Task: estimate the DFT-r2SCAN result for CaZnSn in No. 62.
Answer: number of 3d electrons per zinc atom in filled states 10, normalized first moment of the occupied Zn 3d projected density of states about EF -7.92 eV, number of 5s electrons per tin atom in filled states 1.7, normalized first moment of the occupied Sn 5s projected density of states about EF -7.87 eV, number of 5p electrons per tin atom in filled states 4.2 and normalized first moment of the occupied Sn 5p projected density of states about EF -2.59 eV

Task: estimate the r2SCAN+rVV10 result for CsSnPS₄ in No. 62.
Answer: number of 3p electrons per sulfur atom in filled states 4.6 and mean energy of the filled sulfur 3p states measured from the valence band edge -2.62 eV

Q: What does DFT-r2SCAN give for MgRu₂O₆ in No. 162?
A: The number of 4d electrons per ruthenium atom in filled states is 5.5, the mean energy of the filled ruthenium 4d states measured from the valence band edge is -4.42 eV, the number of 2p electrons per oxygen atom in filled states is 4.9 and the mean energy of the filled oxygen 2p states measured from the valence band edge is -3.54 eV.

Q: What does DFT-r2SCAN give for Sc₂AgGa₃ in No. 69?
A: The number of 3d electrons per scandium atom in filled states is 1.9, the normalized first moment of the occupied Sc 3d projected density of states about EF is -1.83 eV, the number of 4d electrons per silver atom in filled states is 9.7, the normalized first moment of the occupied Ag 4d projected density of states about EF is -5.60 eV, the number of 4s electrons per gallium atom in filled states is 1.1 and the normalized first moment of the occupied Ga 4s projected density of states about EF is -7.03 eV.

Q: What does r2SCAN+rVV10 give for CsAgPb₂Cl₆ in No. 1?
A: The number of 6p electrons per lead atom in filled states is 1.3, the number of 3p electrons per chlorine atom in filled states is 5.5 and the mean energy of the filled chlorine 3p states measured from the valence band edge is -2.36 eV.

Q: What does DFT-r2SCAN give for Ca₂MgAl₂ in No. 71?
A: The number of 3p electrons per aluminum atom in filled states is 3.1 and the normalized first moment of the occupied Al 3p projected density of states about EF is -1.89 eV.

Task: estimate the DFT-r2SCAN result for ordered Hf₀.₅Zr₂.₅C₂ in No. 12.
Answer: number of 5d electrons per hafnium atom in filled states 2.8, number of 4d electrons per zirconium atom in filled states 2.8, normalized first moment of the occupied Zr 4d projected density of states about EF -2.47 eV, number of 2p electrons per carbon atom in filled states 3.3 and normalized first moment of the occupied C 2p projected density of states about EF -3.11 eV

Task: estimate the r2SCAN+U result for Cs₂RbMo₃F₁₂ in No. 166.
Answer: number of 5p electrons per cesium atom in filled states 6.0, mean energy of the filled cesium 5p states measured from the valence band edge -7.19 eV, number of 4p electrons per rubidium atom in filled states 6.0, mean energy of the filled rubidium 4p states measured from the valence band edge -9.31 eV, number of 4d electrons per molybdenum atom in filled states 3.8 and mean energy of the filled molybdenum 4d states measured from the valence band edge -2.80 eV

Task: estimate the DFT-r2SCAN result for lanthanum tantalum oxynitride in No. 14.
Answer: number of 2p electrons per oxygen atom in filled states 4.9, mean energy of the filled oxygen 2p states measured from the valence band edge -3.83 eV, number of 2p electrons per nitrogen atom in filled states 4.1 and mean energy of the filled nitrogen 2p states measured from the valence band edge -2.46 eV

Q: What does DFT-r2SCAN give for MgMnCo in No. 99?
A: The number of 3d electrons per manganese atom in filled states is 5.8, the normalized first moment of the occupied Mn 3d projected density of states about EF is -2.22 eV, the number of 3d electrons per cobalt atom in filled states is 8.0 and the normalized first moment of the occupied Co 3d projected density of states about EF is -1.65 eV.

Q: What does DFT-r2SCAN give for Ag₂MnSbS₄ in No. 31?
A: The number of 5p electrons per antimony atom in filled states is 2.4, the number of 3p electrons per sulfur atom in filled states is 4.8 and the normalized first moment of the occupied S 3p projected density of states about EF is -3.37 eV.

Q: What does DFT-r2SCAN give for NbNiRuRh in Pmmm?
A: The number of 4d electrons per rhodium atom in filled states is 8.2 and the normalized first moment of the occupied Rh 4d projected density of states about EF is -3.20 eV.

Q: What does DFT-r2SCAN give for HfRh₄Zn₂Sn in No. 123?
A: The number of 5s electrons per tin atom in filled states is 1.3, the normalized first moment of the occupied Sn 5s projected density of states about EF is -9.05 eV, the number of 5p electrons per tin atom in filled states is 2.9 and the normalized first moment of the occupied Sn 5p projected density of states about EF is -4.55 eV.

Task: estimate the r2SCAN+rVV10 result for MnTaS₄ in No. 10.
Answer: number of 3d electrons per manganese atom in filled states 5.3, normalized first moment of the occupied Mn 3d projected density of states about EF -3.78 eV, number of 5d electrons per tantalum atom in filled states 3.6, number of 3p electrons per sulfur atom in filled states 4.5 and normalized first moment of the occupied S 3p projected density of states about EF -3.59 eV

Q: What does r2SCAN+rVV10 give for LaGaSe2 in Pm?
A: The number of 5d electrons per lanthanum atom in filled states is 1.9, the number of 4f electrons per lanthanum atom in filled states is 0.2, the mean energy of the filled lanthanum 4f states measured from the valence band edge is -2.03 eV, the number of 4s electrons per gallium atom in filled states is 1.4, the mean energy of the filled gallium 4s states measured from the valence band edge is -5.20 eV and the number of 4p electrons per gallium atom in filled states is 1.5.

Task: estimate the r2SCAN+rVV10 result for CsFe₄HC₁₃O₁₃ in No. 9.
Answer: number of 5p electrons per cesium atom in filled states 6.0, mean energy of the filled cesium 5p states measured from the valence band edge -7.49 eV, number of 3d electrons per iron atom in filled states 6.9, mean energy of the filled iron 3d states measured from the valence band edge -2.30 eV, number of 1s electrons per hydrogen atom in filled states 1.1 and mean energy of the filled hydrogen 1s states measured from the valence band edge -4.31 eV

Q: What does r2SCAN+U give for HfV₂O₆ in No. 8?
A: The number of 5d electrons per hafnium atom in filled states is 1.6, the mean energy of the filled hafnium 5d states measured from the valence band edge is -4.94 eV, the number of 3d electrons per vanadium atom in filled states is 2.9, the mean energy of the filled vanadium 3d states measured from the valence band edge is -3.78 eV, the number of 2p electrons per oxygen atom in filled states is 4.9 and the mean energy of the filled oxygen 2p states measured from the valence band edge is -4.10 eV.

Task: estimate the r2SCAN+rVV10 result for SrGaAlTe₄ in No. 125.
Answer: number of 4s electrons per gallium atom in filled states 1.1, mean energy of the filled gallium 4s states measured from the valence band edge -6.54 eV, number of 4p electrons per gallium atom in filled states 1.9, number of 3p electrons per aluminum atom in filled states 1.8, number of 5s electrons per tellurium atom in filled states 1.7 and mean energy of the filled tellurium 5s states measured from the valence band edge -10.43 eV

Task: estimate the DFT-r2SCAN result for MgAg2Zn10 in Fmmm.
Answer: number of 4d electrons per silver atom in filled states 9.8, normalized first moment of the occupied Ag 4d projected density of states about EF -5.76 eV, number of 3d electrons per zinc atom in filled states 10 and normalized first moment of the occupied Zn 3d projected density of states about EF -7.85 eV

Q: What does DFT-r2SCAN give for ordered Ti₂In₀.₅Al₀.₅C in No. 187?
A: The number of 3d electrons per titanium atom in filled states is 2.8, the normalized first moment of the occupied Ti 3d projected density of states about EF is -2.21 eV, the number of 5s electrons per indium atom in filled states is 1.2, the normalized first moment of the occupied In 5s projected density of states about EF is -5.51 eV, the number of 5p electrons per indium atom in filled states is 2.4 and the normalized first moment of the occupied In 5p projected density of states about EF is -2.93 eV.

Q: What does DFT-r2SCAN give for Ca₈Sb₄H₂O in No. 139?
A: The number of 1s electrons per hydrogen atom in filled states is 1.7 and the mean energy of the filled hydrogen 1s states measured from the valence band edge is -4.27 eV.

Q: What does DFT-r2SCAN give for Y₅IrAg₄ in No. 123?
A: The number of 4d electrons per yttrium atom in filled states is 2.1, the normalized first moment of the occupied Y 4d projected density of states about EF is -2.10 eV, the number of 5d electrons per iridium atom in filled states is 8.1, the normalized first moment of the occupied Ir 5d projected density of states about EF is -2.46 eV, the number of 4d electrons per silver atom in filled states is 9.7 and the normalized first moment of the occupied Ag 4d projected density of states about EF is -5.26 eV.

Task: estimate the DFT-r2SCAN result for La₃Zn₂Ga₉ in No. 71.
Answer: number of 5d electrons per lanthanum atom in filled states 2.4, normalized first moment of the occupied La 5d projected density of states about EF -2.44 eV, number of 4f electrons per lanthanum atom in filled states 0.2, normalized first moment of the occupied La 4f projected density of states about EF -1.69 eV, number of 3d electrons per zinc atom in filled states 9.9 and normalized first moment of the occupied Zn 3d projected density of states about EF -7.62 eV

Q: What does DFT-r2SCAN give for Rb₂Mg(SeO₄)₂·6H₂O in No. 14?
A: The number of 2p electrons per oxygen atom in filled states is 5.0 and the mean energy of the filled oxygen 2p states measured from the valence band edge is -2.27 eV.